Simulation summary

ionizing electron–Ti(SiCl3)Cl3 collision producing TiCl3 + SiCl3⁺ + 2e in the gas phase by PBE0-D3(BJ)//ωB97X-D3(BJ) (remark: not checked against measurements) -> thermochemical threshold energy at 0 K 9.64 eV
Cl-loss channel forming Zn(OSiH3)⁻ in DEA to gaseous ZnCl(OSiH3) by PBE0-D3(BJ)//ωB97X-D3(BJ) (remark: not checked against measurements) -> thermochemical threshold energy at 0 K 2.35 eV
S⁻ formation from gaseous WSF2 by electron-induced ion-pair dissociation, leaving WF2⁺ by PBE0-D3(BJ)//ωB97X-D3(BJ) (remark: not checked against measurements) -> thermochemical threshold energy at 0 K 11.71 eV
gas-phase dissociative ionization e⁻ + SiH2(tBu) → SiH(tBu) + H⁺ + 2 e⁻ by ωB97M-V//ωB97X-D3(BJ) (remark: not checked against measurements) -> thermochemical threshold energy at 0 K 16.20 eV
gas-phase dissociative electron attachment e⁻ + Ru(chd) → Ru⁻ + chd, chd: 1,3-cyclohexadiene by PBE0-D3(BJ)//ωB97X-D3(BJ) (remark: not checked against measurements; an atom's spin-orbit lowering may be too small) -> thermochemical threshold energy at 0 K 1.47 eV
gas-phase dissociative electron attachment e⁻ + SnMe3(dmp) → SnMe3 + dmp⁻, dmp: 3-dimethylaminopropyl by PBE0-D3(BJ)//ωB97X-D3(BJ) (remark: not checked against measurements) -> thermochemical threshold energy at 0 K 2.91 eV
dissociative electron capture by gaseous MoO2Cl(OH) to give MoO2(OH) + Cl⁻ by B2GP-PLYP-D3(BJ)//ωB97X-D3(BJ) (remark: not checked against measurements) -> thermochemical threshold energy at 0 K 0.90 eV
O-loss channel forming SnF2⁻ in DEA to gaseous SnOF2 by r2SCAN-D4//ωB97X-D3(BJ) (remark: not checked against measurements) -> thermochemical threshold energy at 0 K 0.93 eV
gas-phase dissociative ionization e⁻ + AlMe2(SiMe3) → AlMe2⁺ + SiMe3 + 2 e⁻ by PBE0-D3(BJ)//ωB97X-D3(BJ) (remark: not checked against measurements) -> thermochemical threshold energy at 0 K 9.02 eV
electron-impact ion-pair formation from gas-phase ClCN giving N⁺ and CCl⁻, parent molecule: cyanogen chloride by B2GP-PLYP-D3(BJ)//ωB97X-D3(BJ) (remark: not checked against measurements) -> thermochemical threshold energy at 0 K 21.23 eV
the gas-phase dissociative electron attachment e⁻ + W(O)H2 → WH2 + O⁻ by ωB97M-V//ωB97X-D3(BJ) (remark: not checked against measurements) -> thermochemical threshold energy at 0 K 6.07 eV
gas-phase electron-impact dissociative ionization e + SiH2(OSiH3) → SiH(OSiH3)⁺ + H + 2e by B2GP-PLYP-D3(BJ)//ωB97X-D3(BJ) (remark: not checked against measurements) -> thermochemical threshold energy at 0 K 10.67 eV
Os⁻ + OH channel in DEA to Os(OH) in the gas phase by r2SCAN-D4//ωB97X-D3(BJ) (remark: not checked against measurements) -> thermochemical threshold energy at 0 K 2.83 eV
process e⁻ + Ir(CO)(NO) → Ir(NO)⁻ + CO (DEA, gas phase) by ωB97M-V//ωB97X-D3(BJ) (remark: not checked against measurements) -> thermochemical threshold energy at 0 K 0.97 eV
gas-phase dissociative ionization e⁻ + GeMe3(SiMe3) → GeMe3 + SiMe3⁺ + 2 e⁻ by r2SCAN-D4//ωB97X-D3(BJ) (remark: not checked against measurements) -> thermochemical threshold energy at 0 K 9.32 eV
dissociative electron ionisation of an isolated WH molecule (products: W, H⁺, 2 e⁻) by r2SCAN-D4//ωB97X-D3(BJ) (remark: not checked against measurements; a ground state's spin is unsure) -> thermochemical threshold energy at 0 K 16.41 eV
dissociative electron capture by gaseous InCl2(NC4H8) to give InCl(NC4H8) + Cl⁻, ligand: pyrrolidino by B2GP-PLYP-D3(BJ)//ωB97X-D3(BJ) (remark: not checked against measurements) -> thermochemical threshold energy at 0 K 0.05 eV
Br-loss channel forming AuBr2⁻ in DEA to gaseous AuBr3 by CCSD(T)//ωB97X-D3(BJ) (remark: not checked against measurements) -> thermochemical threshold energy at 0 K -3.50 eV
Cl-loss channel forming Ti(NH2)3⁻ in DEA to gaseous TiCl(NH2)3 by B2GP-PLYP-D3(BJ)//ωB97X-D3(BJ) (remark: not checked against measurements; a ground state's spin is unsure) -> thermochemical threshold energy at 0 K 4.85 eV
gas-phase dissociative electron attachment e⁻ + InMe2(O2CH) → InMe(O2CH)⁻ + CH3 by r2SCAN-D4//ωB97X-D3(BJ) (remark: not checked against measurements) -> thermochemical threshold energy at 0 K 0.70 eV
gas-phase dissociative electron attachment e⁻ + MoMe3 → MoMe2⁻ + CH3 by B2GP-PLYP-D3(BJ)//ωB97X-D3(BJ) (remark: not checked against measurements; a ground state's spin is unsure) -> thermochemical threshold energy at 0 K 2.01 eV
the gas-phase dissociative electron attachment e⁻ + SbHF2 → SbF2 + H⁻ by PBE0-D3(BJ)//ωB97X-D3(BJ) (remark: not checked against measurements) -> thermochemical threshold energy at 0 K 2.01 eV
gas-phase ion-pair formation e⁻ + Ni(CO)2(SMe2) → Ni(CO)2⁻ + Me2S⁺ + e⁻ by r2SCAN-D4//ωB97X-D3(BJ) (remark: not checked against measurements; the double hybrid and the other functionals disagree) -> thermochemical threshold energy at 0 K 8.96 eV
gas-phase dissociative ionization e⁻ + MgCl(OiPr) → Mg(OiPr)⁺ (rearranged) + Cl + 2 e⁻ by r2SCAN-D4//ωB97X-D3(BJ) (remark: not checked against measurements) -> thermochemical threshold energy at 0 K 11.85 eV